Simulation summary

compound & symmetry & case & method & hole mass (harmonic mean over directions) [m_e] \\
\hline
SnSi4 & Cm & +1% biaxial strain in the (010) plane, other dimensions held & GLLB-SC & 0.201 \\
BaCaPt3O8 & R3m & - & LDA & 2.622 \\